crystal	symmetry	method	remark	net magnetic moment μ [μ_B/atom]
Ge4Ho3Pd4	Immm	DFT (PBE)	4f moments left out	0.00